DFT results

Formula & Space group & System & Functional & Remark & Electron affinity [eV] \\
\hline
monoclinic Bi₃SbSeTe₅ (010) & #8 & 8.6 Å thin film & PBEsol+D3 & - & 4.31 \\
Zn₂PI & - & sheet & PBE & doubtful & 3.33 \\
PtSSe & - & sheet & PBEsol & doubtful & 4.83 \\
HfSnS4 & I41/a & (110) surface, 6.6 Å film & PBE0@PBE & - & 4.95 \\